DFT results

With vdW-DF-C09, we obtain for IrNiCu5 (Cm) an average DOS within approximately ±0.2 eV of the Fermi level of 0.598 states/eV per atom.

With HSE03, we obtain for Rh$_3$GaGe$_2$ (P6/mmm, no. 191) an average DOS within approximately ±0.2 eV of the Fermi level of 0.303 states/eV per atom.

With r2SCAN, we obtain for Cd$_4$Bi$_2$O (I4/mmm, no. 139) (in the unit cell of Ca$_4$Bi$_2$O) an average DOS within approximately ±0.2 eV of the Fermi level of 0.370 states/eV per atom.

With HSE06, we obtain for NpAs2 (P4/nmm) an average DOS within approximately ±0.2 eV of the Fermi level of 0.256 states/eV per atom, a spin polarization ratio near the Fermi energy of 30.84 % and a maximum atom-resolved spin moment of 2.991 μ_B. In experiments on NpAs2 (P4/nmm), the ordered moment is 1.45 μB (single crystal, for Np, ferromagnetic phase below 18 K, moments along c, neutron diffraction).

With TM, we obtain for IrSn$_4$ (Ccce, no. 68) (under biaxial strain of -3.6% in the (010) plane, other dimensions fixed) (remark: doubtful) an average DOS within approximately ±0.2 eV of the Fermi level of 0.297 states/eV per atom.

With WC, we obtain for ordered Ba$_{0.75}$Sr$_{0.25}$Mg (P4/mmm, no. 123) (+3% strain applied along the [001] axis) an average DOS within approximately ±0.2 eV of the Fermi level of 0.880 states/eV per atom.

Calculations on ikunolite (Bi$_4$S$_3$) with r2SCAN+rVV10 yield an average DOS within approximately ±0.2 eV of the Fermi level of 0.151 states/eV per atom.

With r2SCAN, we obtain for Ca$_2$Au$_5$Al$_2$ (P4/mmm, no. 123) (+0.5% equibiaxial strain in (100)) (remark: doubtful) an average DOS within approximately ±0.2 eV of the Fermi level of 0.416 states/eV per atom.

With r2SCAN+rVV10, we obtain for Nb$_6$MoRu (I4/mmm, no. 139) an average DOS within approximately ±0.2 eV of the Fermi level of 0.618 states/eV per atom.

With PBEsol, we obtain for Fe4CoTl5 (P4/mmm) an average DOS within approximately ±0.2 eV of the Fermi level of 1.110 states/eV per atom, a spin polarization ratio near the Fermi energy of -68.65 %, a maximum atom-resolved spin moment of 2.438 μ_B, an E$_{MCA}$/V (easy axis positive) of -0.477 MJ/m³ and a local orbital moment on the most magnetic species of 0.127 μ_B.

Calculations on Cr$_4$Fe (I4/m, no. 87) with r2SCAN yield an average DOS within approximately ±0.2 eV of the Fermi level of 0.799 states/eV per atom, a spin polarization ratio near the Fermi energy of 32.97 % and a maximum atom-resolved spin moment of 2.392 μ_B.

With HSE06, we obtain for IrAgNi$_2$Al$_4$ (I4mm, no. 107) an average DOS within approximately ±0.2 eV of the Fermi level of 0.308 states/eV per atom.

Calculations on Cr4Mo3 (C2/m) with r2SCAN yield an average DOS within approximately ±0.2 eV of the Fermi level of 0.686 states/eV per atom.

Calculations on NiCo2Ge2 (P4/mbm) (at 10 GPa) with r2SCAN yield an average DOS within approximately ±0.2 eV of the Fermi level of 0.632 states/eV per atom.

Calculations on HfN (P6$_3$/mmc, no. 194) (ε = -2.25% along [0001], all other strain components zero) with LDA yield an average DOS within approximately ±0.2 eV of the Fermi level of 0.240 states/eV per atom.

Calculations on Fe$_5$Sn (P4/mmm, no. 123) with PBEsol yield an average DOS within approximately ±0.2 eV of the Fermi level of 1.034 states/eV per atom, a spin polarization ratio near the Fermi energy of -7.50 %, a Hill-averaged shear modulus G$_H$ of 64.27 GPa, an E$_{Hill}$ of 168.1 GPa, a single-crystal elastic constant C11 of 184.9 GPa and a single-crystal elastic constant C12 of 90.05 GPa.